Calculated properties

Crystal; Space group; Theory; Average volume per atom [Å3/atom]
orthorhombic O₁₃U₅; No. 47; r²SCAN+U; 17.9